Computed values

compound  case  method  remark  result
reduced-density amorphous InGaZnO$_{4}$ (ρ = 5.53 g cm⁻³)  O atom (neighbours Ga at 1.82 Å (which has 4 O), Ga at 1.84 Å (4 O), Zn at 1.97 Å (3 O); 2.66 Å from the defect) at an O vacancy (charge 0; the missing O was bonded to 2 Ga and 2 Zn; nearest metals Ga at 1.2 Å, Zn at 1.8 Å, Zn at 1.9 Å, Ga at 2.6 Å and Ga at 2.9 Å)  LAK on r2SCAN geometries  such values missed their lab check; a learned potential made the glass  quadrupole coupling C_Q of ¹⁷O 4.16 MHz; field-gradient asymmetry η 0.58
amorphous ternary oxide containing indium and gallium in a mole ratio of 1 to 1  O atom (bonded to 2 In and 2 Ga; 3.72 Å from the defect) at interstitial H (charge +1; as a hydroxyl; nearest metals Ga at 2.4 Å, In at 2.6 Å, Ga at 2.9 Å, In at 3.0 Å and In at 3.2 Å)  LAK on r2SCAN geometries  such values missed their lab check; a learned potential made the glass; the sign means little, as η is near 1  quadrupole coupling C_Q of ¹⁷O -2.63 MHz
In-Ga-Zn oxide (amorphous, 1:3:2 metal atomic ratio)  O atom (bonded to 2 Ga and 2 Zn; 2.94 Å from the defect) at an O vacancy (charge 0; the missing O was bonded to 1 In, 1 Ga and 1 Zn; nearest metals Zn at 1.5 Å, Ga at 1.6 Å, In at 2.5 Å, Ga at 3.1 Å and Ga at 3.1 Å)  r2SCAN meta-GGA  such values missed their lab check; a learned potential made the glass  quadrupole coupling C_Q of ¹⁷O -2.70 MHz; field-gradient asymmetry η 0.30
amorphous In-Ga-Zn oxide (In:Ga:Zn = 10:1:1)  O atom (bonded to 3 In and 1 Zn; 2.68 Å from the defect) at interstitial H (charge -1; as a hydroxyl; nearest metals In at 2.5 Å, In at 2.8 Å, In at 2.8 Å, Ga at 2.8 Å and Zn at 2.9 Å)  HSE06 on r2SCAN geometries  such values missed their lab check; a learned potential made the glass; it may ionize in a larger cell; metals trap two of the electrons, and in HSE06 such forms are almost never as stable as charge +1; includes a lasting rearrangement of the glass  quadrupole coupling C_Q of ¹⁷O 2.41 MHz
a-Ga$_{2}$O$_{3}$  O atom (neighbours Ga at 1.83 Å (which has 4 O), Ga at 1.93 Å (4 O), Ga at 2.02 Å (5 O); 2.38 Å from the defect) at an O vacancy (charge 0; the missing O was bonded to 4 Ga; nearest metals Ga at 1.4 Å, Ga at 2.0 Å, Ga at 2.1 Å, Ga at 2.2 Å and Ga at 3.4 Å)  r2SCAN meta-GGA  such values missed their lab check; a learned potential made the glass  quadrupole coupling C_Q of ¹⁷O 6.38 MHz; field-gradient asymmetry η 0.30
In-Ga-Zn oxide (amorphous, 2:1:1 metal atomic ratio)  O atom (bonded to 3 In and 1 Zn; 2.76 Å from the defect) at interstitial H (charge -1; as a hydroxyl; nearest metals In at 2.5 Å, In at 2.7 Å, Zn at 2.7 Å, In at 2.8 Å and Ga at 3.0 Å)  HSE06 on r2SCAN geometries  such values missed their lab check; a learned potential made the glass; metals trap two of the electrons, and in HSE06 such forms are almost never as stable as charge +1; includes a lasting rearrangement of the glass  quadrupole coupling C_Q of ¹⁷O 3.25 MHz
amorphous In-Ga-Zn oxide (In:Ga:Zn = 1:2:1)  O atom (bonded to 1 In, 1 Ga and 2 Zn; 2.86 Å from the defect) at an O vacancy holding one H (charge +1; as H on metal; the missing O was bonded to 3 Ga; nearest metals Ga at 1.9 Å, Ga at 2.3 Å, Ga at 2.3 Å, Zn at 2.5 Å and Ga at 3.4 Å)  HSE06 on r2SCAN geometries  such values missed their lab check; a learned potential made the glass  quadrupole coupling C_Q of ¹⁷O -3.78 MHz
amorphous ternary oxide containing indium and gallium in a mole ratio of 3 to 1  O atom (neighbours In at 2.13 Å (which has 6 O), In at 2.17 Å (6 O), In at 2.26 Å (6 O), In at 2.39 Å (5 O); 3.6 Å from the defect) at interstitial H (charge -1; as H on metal; nearest metals In at 1.9 Å, In at 2.0 Å, Ga at 3.0 Å, In at 3.1 Å and In at 3.4 Å)  LAK on r2SCAN geometries  such values missed their lab check; a learned potential made the glass; usually not the lowest form at this charge; includes a lasting rearrangement of the glass; the sign means little, as η is near 1  quadrupole coupling C_Q of ¹⁷O -2.14 MHz; field-gradient asymmetry η 0.92
amorphous In-Ga oxide (In:Ga = 1:2)  O atom (bonded to 1 In and 3 Ga at 1.86 to 2.28 Å), defect-free, quenched sample 1  r2SCAN with semicore states  such values missed their lab check; a learned potential made the glass  quadrupole coupling C_Q of ¹⁷O -3.77 MHz
amorphous In-Ga-Zn oxide (In:Ga:Zn = 1:1:2)  O atom (bonded to 2 In, 1 Ga and 1 Zn; 3.38 Å from the defect) at an O vacancy holding two H (charge 0; as two H on metals; the missing O was bonded to 2 In and 2 Zn; nearest metals Zn at 1.8 Å, In at 2.2 Å, In at 2.4 Å, Zn at 3.0 Å and Ga at 3.4 Å)  LAK on r2SCAN geometries  such values missed their lab check; a learned potential made the glass; the sign means little, as η is near 1  quadrupole coupling C_Q of ¹⁷O -2.11 MHz
amorphous Ga-Zn oxide (Ga:Zn = 1:1)  O atom (bonded to 1 Ga and 3 Zn at 1.93 to 2.06 Å), defect-free, quenched sample 2  HSE06 on r2SCAN geometries  such values missed their lab check; a learned potential made the glass  quadrupole coupling C_Q of ¹⁷O 2.26 MHz
amorphous ternary oxide containing indium and zinc in a mole ratio of 5 to 1  O atom (bonded to 4 In; 2.73 Å from the defect) at interstitial H (charge -1; as a hydroxyl; nearest metals In at 2.4 Å, In at 2.6 Å, In at 2.6 Å, In at 2.9 Å and In at 3.0 Å)  HSE06 on r2SCAN geometries  such values missed their lab check; a learned potential made the glass; it may ionize in a larger cell; metals trap two of the electrons, and in HSE06 such forms are almost never as stable as charge +1; includes a lasting rearrangement of the glass  quadrupole coupling C_Q of ¹⁷O -2.18 MHz
amorphous In-Zn oxide (In:Zn = 1:5)  O atom (bonded to 1 In and 3 Zn at 2.01 to 2.15 Å), defect-free, quenched sample 2  r2SCAN meta-GGA  such values missed their lab check; a learned potential made the glass  quadrupole coupling C_Q of ¹⁷O -1.39 MHz; field-gradient asymmetry η 0.50
amorphous In-Ga-Zn oxide (In:Ga:Zn = 5:1:6)  O atom (bonded to 4 Zn at 1.91 to 2.34 Å), defect-free, quenched sample 1  r2SCAN meta-GGA  such values missed their lab check; a learned potential made the glass  quadrupole coupling C_Q of ¹⁷O 4.56 MHz; field-gradient asymmetry η 0.60
In-Ga-Zn oxide (amorphous, 2:1:3 metal atomic ratio)  O atom (bonded to 2 In, 1 Ga and 1 Zn; to 3 In and 1 Ga without the defect; 2.75 Å from the defect) at interstitial H (charge -1; as a hydroxyl; nearest metals Zn at 2.4 Å, Ga at 2.5 Å, In at 2.7 Å, In at 2.7 Å and In at 2.7 Å)  r2SCAN meta-GGA  such values missed their lab check; a learned potential made the glass; metals trap two of the electrons, and in HSE06 such forms are almost never as stable as charge +1; includes a lasting rearrangement of the glass  quadrupole coupling C_Q of ¹⁷O 4.08 MHz; field-gradient asymmetry η 0.15
In-Ga-Zn oxide (amorphous, 2:2:1 metal atomic ratio)  O atom (bonded to 1 In and 2 Ga at 1.84 to 2.22 Å), pristine structure from quench run 8  LAK on r2SCAN geometries  such values missed their lab check; a learned potential made the glass  quadrupole coupling C_Q of ¹⁷O 4.98 MHz
amorphous ternary oxide containing indium and zinc in a mole ratio of 1 to 2  O atom (bonded to 2 In and 2 Zn at 1.96 to 2.23 Å), pristine structure from quench run 1  HSE06 on r2SCAN geometries  such values missed their lab check; a learned potential made the glass  quadrupole coupling C_Q of ¹⁷O -1.81 MHz
In-Ga-Zn oxide (amorphous, 1:3:6 metal atomic ratio)  O atom (bonded to 1 In, 1 Ga and 2 Zn; 2.93 Å from the defect) at an O vacancy (charge +2; the missing O was bonded to 1 In, 2 Ga and 1 Zn; nearest metals Zn at 2.3 Å, In at 2.6 Å, Ga at 2.8 Å, Ga at 2.9 Å and Ga at 3.1 Å)  HSE06 on r2SCAN geometries  such values missed their lab check; a learned potential made the glass  quadrupole coupling C_Q of ¹⁷O 2.05 MHz
In-Ga-Zn oxide (amorphous, 3:1:1 metal atomic ratio)  O atom (bonded to 2 In, 1 Ga and 1 Zn; 2.94 Å from the defect) at an O vacancy holding one H (charge +1; as H on metal; the missing O was bonded to 2 In and 2 Zn; nearest metals Zn at 1.8 Å, In at 2.2 Å, Zn at 2.6 Å, In at 3.1 Å and Ga at 3.1 Å)  HSE06 on r2SCAN geometries  such values missed their lab check; a learned potential made the glass  quadrupole coupling C_Q of ¹⁷O 1.93 MHz
amorphous ternary oxide containing indium and zinc in a mole ratio of 1 to 1  O atom (bonded to 1 In and 2 Zn at 1.96 to 2.03 Å), pristine structure from quench run 1  r2SCAN with semicore states  such values missed their lab check; a learned potential made the glass; the sign means little, as η is near 1  quadrupole coupling C_Q of ¹⁷O 2.91 MHz
amorphous ternary oxide containing gallium and zinc in a mole ratio of 1 to 5  O atom (bonded to 3 Zn; 3.96 Å from the defect) at interstitial H (charge -1; as H on metal; nearest metals Ga at 1.6 Å, Zn at 2.0 Å, Zn at 2.8 Å, Zn at 2.9 Å and Zn at 3.1 Å)  LAK on r2SCAN geometries  such values missed their lab check; a learned potential made the glass; usually not the lowest form at this charge; includes a lasting rearrangement of the glass  quadrupole coupling C_Q of ¹⁷O 3.96 MHz
In-Ga-Zn oxide (amorphous, 1:1:4 metal atomic ratio)  O atom (neighbours Ga at 1.86 Å (which has 4 O), Zn at 2.07 Å (4 O), Zn at 2.09 Å (4 O), In at 2.19 Å (5 O); 2.15 Å from the defect) at an O vacancy (charge 0; the missing O was bonded to 1 In, 1 Ga and 1 Zn; nearest metals In at 1.9 Å, Zn at 2.0 Å, Ga at 2.0 Å, Zn at 3.2 Å and Zn at 3.3 Å)  r2SCAN meta-GGA  such values missed their lab check; a learned potential made the glass; it may ionize in a larger cell  quadrupole coupling C_Q of ¹⁷O -3.13 MHz; field-gradient asymmetry η 0.54
a-In$_{2}$O$_{3}$  O atom (bonded to 4 In; 3.30 Å from the defect) at an O vacancy holding one H (charge -1; as H on metal; the missing O was bonded to 3 In; nearest metals In at 1.8 Å, In at 1.9 Å, In at 2.2 Å, In at 3.5 Å and In at 3.5 Å)  HSE06 on r2SCAN geometries  such values missed their lab check; a learned potential made the glass; it may ionize in a larger cell; metals trap two of the electrons, and in HSE06 such forms are almost never as stable as charge +1  quadrupole coupling C_Q of ¹⁷O 2.69 MHz
In-Ga-Zn oxide (amorphous, 4:1:1 metal atomic ratio)  O atom (bonded to 3 In; to 3 In and 1 Ga without the defect; 2.71 Å from the defect) at an O vacancy (charge 0; the missing O was bonded to 2 In and 2 Ga; nearest metals Ga at 1.5 Å, Ga at 1.7 Å, In at 2.3 Å, In at 2.4 Å and Ga at 3.4 Å)  LAK on r2SCAN geometries  such values missed their lab check; a learned potential made the glass; the structure isn't a minimum in HSE06  quadrupole coupling C_Q of ¹⁷O 3.93 MHz